Simulation summary

[SCAN] InGa2AlO6 [R3], +1% uniaxial strain along [1-100]: theoretical smallest direct gap = 3.466 eV